{"formula": "AgCo₄MnTe₂Se₆", "sg": "R3m, No. 160", "xc": "r2SCAN", "net spin moment [μ_B/atom]": 0.29}
{"formula": "ScHf₂Al₉", "sg": "P4/mmm, No. 123", "case": "neutral Bᵢ defect, 24 atoms per supercell", "xc": "HSE06", "D(E) averaged from about 0.4 eV below to about 0.4 eV above EF [states/eV per atom]": 0.306}
{"formula": "stannite Cu₂HgSiTe₄", "sg": "I-42m, No. 121", "xc": "SevenNet-0 (machine-learned potential)", "mean atomic volume [Å^3/atom]": 28.7}
{"formula": "In2CuAu3Sn3", "sg": "P3m1", "case": "(11-20) surface, 4.6 Å film", "xc": "r2SCAN", "calculated band gap Eg [eV]": 0.00}
{"formula": "Hf₂Ru₆C", "sg": "Fm-3m, No. 225", "case": "N_C defect, 1/4 substitution", "xc": "MACE-MPA-0 (machine-learned potential)", "substitution energy E_sub [eV]": 0.80}
{"formula": "Na₂CoSnO₄", "sg": "P2/m, No. 10", "case": "F_O defect (3-fold site), 1/16 substitution", "xc": "PBEsol", "substitution energy E_sub [eV]": -0.50}
{"formula": "YRh₂NiSi₂", "sg": "Imma, No. 74", "case": "Pt_Ni defect, 1/6 substitution", "xc": "r2SCAN-L", "D(E) averaged from about 0.4 eV below to about 0.4 eV above EF [states/eV per atom]": 0.398}
{"formula": "Re₃As₇", "sg": "Im-3m, No. 229", "case": "Sb_As defect (next to 1 As and 3 Re), 1/28 substitution", "xc": "OFR2", "D(E) averaged from about 0.4 eV below to about 0.4 eV above EF [states/eV per atom]": 0.471}
{"formula": "Tl₂InBiBr₆", "sg": "R3, No. 146", "xc": "HSE06+SOC", "calculated maximum bandgap in the neighbourhood of the Fermi energy [eV]": 1.442, "calculated highest occupied to lowest unoccupied eigenvalue gap [eV]": 1.442}
{"formula": "Ag₂Cu₇", "sg": "P-31m, No. 162", "case": "(11-20) facet, 4.6 Å thick", "xc": "BEEF-vdW", "D(E) averaged from about 0.2 eV below to about 0.2 eV above EF [states/eV per atom]": 0.385}
{"formula": "Ta₄ZnGaC₂", "sg": "P-6m2, No. 187", "case": "(11-20) facet, 6.2 Å thick", "xc": "optB88-vdW", "D(E) averaged from about 0.2 eV below to about 0.2 eV above EF [states/eV per atom]": 0.607}
{"formula": "LaNi₂In", "sg": "Pmma, No. 51", "case": "Hg_In defect, 1/8 substitution", "xc": "PBEsol", "substitution energy E_sub [eV]": 0.07}